Formula  Space group  Theory  Remark  RaAsH–RaPH mixing energy (R3m endmembers as reference) [meV atom⁻¹]
Ra2AsPH2  Pm  HSE06 hybrid DFT  doubtful: it includes the strain energy of another functional's geometry  2.664